Calculated properties

Task: estimate the r2SCAN+rVV10 result for tetragonal (P42/nmc) ZrO2 with La on 6.25% of the cation sites and H on 3.12% of the anion sites (stress-free, one quasi-random Zr30La2O62H2 cell).
Answer: effective coordination number of H 2.8 and mean bond length of H 2.135 Å

Q: What does r2SCAN+rVV10 give for the reaction Ru(chd)(CO)3 → Ru(chd)(CO)2* + CO (Ru(chd)(CO)3 = tricarbonyl(1,3-cyclohexadiene)ruthenium) at a full inhibitor layer of butanal (bound by butanal → C4H8O*; 0.9 per nm²) on amorphous Si3N4 with 4.3×10¹⁴ cm⁻² NH2 and 4.3×10¹⁴ cm⁻² NH (1.16 nm² cell) (remark: an unconfirmed saddle; one patch of a glass that a learned potential made; the slab has a lower form)?
A: The Bader charge of the reacting N atom at the transition state is -1.58 e, the Bader charge of the reacting Ru atom at the transition state is 0.82 e and the Bader charge of the reacting C atom at the transition state is 1.04 e.

Q: What does DD-PBE0 on HSE06 geometries give for a boron–nitrogen divacancy (V_B–V_N) in hexagonal boron nitride (at the measured lattice, charge -1, spin 1/2, about C2v symmetry, nucleus: B with 3 N at 1.39 to 1.47 Å, 1.39 Å from the atom with the most spin, mean of 2 alike)?
A: The isotropic ¹¹B hyperfine coupling a is -8.63 MHz, the axial ¹¹B hyperfine coupling b (A∥ = a + 2b) is 3.33 MHz, the quadrupole coupling eQVzz/h of ¹¹B is 3.62 MHz and the net spin on the atom (in its Voronoi cell) is -0.004 electrons.

Task: estimate the RPBE result for the Σ19 (331)[1-10] symmetric tilt grain boundary in fcc Cu (remark: the same calculation in r2SCAN missed its lab check).
Answer: grain boundary energy 0.730 J/m²

Task: estimate the HISS result for nitrogen incorporated in place of oxygen in an amorphous oxide of In, Ga and Zn in the atomic ratio 2:1:2 (at an O site originally bonded to Ga at 1.90 Å, Zn at 2.05 Å, Zn at 2.05 Å, Zn at 2.05 Å) (remark: a learned potential made the glass; not checked against measurements, and a related check on crystals missed; a single hole may be bound too weakly; one site in one model).
Answer: effective correlation energy U -1.20 eV

Q: What does ωB97M-V//PBE0-D3(BJ) give for the gas-phase reaction GeH3(hmds) → GeH2 + SiMe3(NHSiMe3) (hmds: bis(trimethylsilyl)amido) (remark: not checked against measurements)?
A: The activation enthalpy at 298 K (one step) is 228.9 kJ/mol, the Gibbs energy of activation at 298 K and 1 bar (one step) is 229 kJ/mol, the Gibbs energy of activation at 500 K and 1 bar (one step) is 229 kJ/mol and the Gibbs energy of activation at 700 K and 1 bar (one step) is 230 kJ/mol.

Q: What does HSE06 give for an O dangling bond (backed by one Si) near the interface of SiO2 on Si(001) under 1.5% biaxial tension (5.4 Å into the amorphous SiO2 from interface 1) (remark: one site in one model; shallow levels aren't counted)?
A: The stable charge across the gap of Si is -1 e.

Q: What does HSE06-D3(BJ) on r2SCAN+rVV10 geometries give for a parallel bilayer of MoSe2 in AbA BcB stacking (under a vertical pressure of 8 GPa, sites lettered from the bottom, anions in capitals) (remark: not checked against measurements)?
A: The electrostatic potential step (vacuum above minus below) is -126.5 mV.

Task: estimate the HSE06 ΔSCF on r2SCAN+rVV10 geometries result for an Al atom (bonded to 2 C, and to F of the surface) of intact adsorbed AlEt3 on amorphous Al2O3 with 7.2 F per nm² (coverage 0.90 per nm²) (remark: its lab check passed, but had no case like this; one small patch, and a learned potential made the glass; the surface is metastable, as it has a lower form; partly dissociated, with a bond stretched by over 18%; a bond of the surface opens).
Answer: core-level Al 2p3/2 binding-energy shift (relative to the substrate's own line) -0.79 eV

Task: estimate the transition-state theory on r2SCAN+rVV10 result for the reaction Mo(cht)(CO)3 → Mo(cht)(CO)2* + CO (Mo(cht)(CO)3 = tricarbonyl(cycloheptatriene)molybdenum) on methylated amorphous SiO2 (a model of SiOCH), with 2.8 Si-CH3 and 1.4 OH per nm² (1.45 nm² cell, gas at 10 Pa) (remark: this method missed its lab check on sticking probabilities; one patch of a glass that a learned potential made; the slab may have a lower form; with estimated vibrations).
Answer: log10 of the net rate per site in s⁻¹, ignoring competing reactions (150 °C) -13.1, log10 of the net rate per site in s⁻¹, ignoring competing reactions (250 °C) -10.9, log10 of the net rate per site in s⁻¹, ignoring competing reactions (350 °C) -9.3 and log10 of the net rate per site in s⁻¹, ignoring competing reactions (450 °C) -8.2

Task: estimate the PBEsol result for anatase TiO2 co-doped with 1 N substituting for O and 1 interstitial H per 8 formula units (lowest arrangement found, stress-free, space group Cm, the ideal anatase cell's axes a ≤ b) (remark: not checked against measurements).
Answer: lattice constant a 3.762 Å, lattice constant b 3.786 Å, lattice constant c 9.577 Å, volume per formula unit 34.10 Å³ and largest deviation of a cell angle from 90° 0.5 degrees

Task: estimate the r2SCAN result for niobium nitride [Fm-3m, No. 225] (in shear on (110) along [1-10], other stresses relaxed) (remark: in r2SCAN the structure is unstable, or nearly so, even before it's strained).
Answer: volume change (at 21% shear strain) 6.1 %

Q: What does r2SCAN give for tantalum at the coincidence-lattice interface of copper (111) with the nitrogen-terminated (0001) face of WC-type TaN (one solute atom per 0.66 nm², matched at 4:3 surface cells, rotated by 30°, TaN strained by -0.6% and -0.6%) (remark: not checked against measurements; an idealized interface, with no sites tried inside the TaN; the two sides sheared, so it depends on the coverage; the fracture surfaces are metastable)?
A: The free-surface segregation energy from a substitutional site in bulk Cu (negative if bound) (solute on the TaN fracture surface) is -3.47 eV.

Task: estimate the harmonic transition-state theory on optB88-vdW//rev-vdW-DF2 result for decomposition of surface-bound SiH3OC(CH3)(CHC(CH3)(O)) to adsorbed acetylacetonate and adsorbed SiH3 on molybdenum (110) (acac: acetylacetonate) (remark: the same calculation in rev-vdW-DF2 missed its lab check on barriers; it probably has a faster way to split).
Answer: log10 of the backward rate constant in s⁻¹ (300 °C, per site at unit coverages) 4.3 and log10 of the reaction probability per collision from the gas (300 °C) 0.0

Task: estimate the transition-state theory on ωB97M-V//r2SCAN+rVV10 result for the reaction [C5H7O2]* + MoO2Cl2 → Cl* + [C5H7O2]MoO2Cl* at a full inhibitor layer of acetylacetone (enol) (bound by Hacac + OH* → C5H7O2* + H2O; 3.0 per nm²), less one molecule per cell, on hydroxylated monoclinic ZrO2(-111) with 4.5 bridging OH nm⁻² (1.33 nm² cell, gas at 10 Pa) (remark: not checked against measurements; the reference layer relaxed to a lower form; with estimated vibrations).
Answer: log10 of the rate constant of the reaction from the adsorbed state in s⁻¹ (400 °C) 4.4

Q: What does r2SCAN give for the coincidence interface of tetragonal MoSi2(110) with β-Si3N4(0001) (matched at 3:1 surface cells, rotated by 29.9°, Si3N4 strained by 3.1% and 2.8%) (remark: this method missed its lab check; an idealized interface; a lower structure may exist)?
A: The work of adhesion is 2.25 J/m² and the work of separation (each face keeping its interfacial atoms) is 2.25 J/m².

Task: estimate the r2SCAN ΔSCF on r2SCAN+rVV10 geometries result for a surface Ir atom (bonded to 9 Ir, and to C and B of the adsorbate; 0.2 Å above the adsorbate-free surface's top heavy atom) beside reacted BMe3 (split into C2H6B (on Ir) and CH3 (on Ir)) on adsorbate-free Ir (111) facet (coverage 0.98 per nm²) (remark: its lab check passed, but had no case like this; other products may be lower).
Answer: core-level Ir 4f7/2 binding energy (from the Fermi level, calibrated to one measured line) 60.56 eV, core-level Ir 4f7/2 binding-energy shift (relative to the substrate's own line) -0.25 eV, initial-state part of the Ir 4f7/2 shift (relative to the substrate's own line) -0.43 eV and final-state (screening) part of the Ir 4f7/2 shift (relative to the substrate's own line) 0.18 eV

Task: estimate the ωB97M-V//ωB97X-D3(BJ) result for the reaction BBr2(SH)(g) + e⁻ → BBr(SH)(g) + Br⁻(g) (remark: not checked against measurements).
Answer: thermochemical threshold energy at 0 K 1.00 eV

Task: estimate the DD-RSH-CAM result for a Zn interstitial defect (Zn_i) in cubic STO [Pm-3m, No. 221].
Answer: distance from the Zn atom to its nearest neighbour, O (charge +2) 1.94 Å

Task: estimate the optB88-vdW//rev-vdW-DF2 result for atomic H adsorbed on Ru(0001) precovered with 1.9 chd per nm² (1.59 nm² cell, chd: 1,3-cyclohexadiene) (remark: the same calculation in rev-vdW-DF2 missed its lab check on clean surfaces; the clean surface's cell may differ in width).
Answer: change in adsorption energy from the clean surface (positive if weaker) 0.06 eV

Task: estimate the harmonic transition-state theory on r2SCAN+rVV10//rev-vdW-DF2 result for the reaction Rh(C2H4)2(Cp)* → Rh(cyclo[CCHCHCHCH])(C2H4)2* + H* on Rh(111) precovered with 12.7 H per nm² (1.57 nm² cell) (remark: the same calculation in rev-vdW-DF2 missed its lab check on clean surfaces' barriers; the slab's lower magnetic state isn't used; may be too fast, as any rise to the separated fragments isn't counted).
Answer: log10 of the forward rate constant in s⁻¹ (200 °C) 8.7, log10 of the forward rate constant in s⁻¹ (300 °C) 9.4 and log10 of the forward rate constant in s⁻¹ (400 °C) 9.8

Q: What does transition-state theory on optB88-vdW//r2SCAN+rVV10 give for the reaction [C4H12NSi]* + Ru(tmm)(CO)3 → [C4H12NSi]Ru(tmm)(CO)2* + CO (Ru(tmm)(CO)3 = tricarbonyl(trimethylenemethane)ruthenium) at a full inhibitor layer of bis(dimethylamino)dimethylsilane (bound by SiMe2(NMe2)2 + H* → SiC4H12N* + C2H7N; 3.1 per nm²) on amorphous Ta2O5 surface with an OH density of 4.7 nm⁻² (1.27 nm² cell, gas at 10 Pa) (remark: not checked against measurements; an unconfirmed saddle; one patch of a glass that a learned potential made; the slab has a lower form; with estimated vibrations)?
A: The log10 of the net rate per site in s⁻¹, ignoring competing reactions (150 °C) is -14.6, the log10 of the net rate per site in s⁻¹, ignoring competing reactions (250 °C) is -11.9 and the log10 of the net rate per site in s⁻¹, ignoring competing reactions (350 °C) is -10.1.

Q: What does RPBE//PBE0-D3(BJ) give for the gas-phase reaction OCHNCO → NCHO + CO (remark: not checked against measurements)?
A: The reaction enthalpy at 298 K is 363.3 kJ/mol.

Q: What does r2SCAN give for an In atom (bonded to 5 O at 2.02 to 2.37 Å) in amorphous InGaZnO4 (cooled at 270 K/ps) (defect-free, quenched sample 8) (remark: such values missed their lab check, which had only other elements; a learned potential made the glass)?
A: The quadrupole coupling C_Q of ¹¹⁵In is -159 MHz and the field-gradient asymmetry η is 0.40.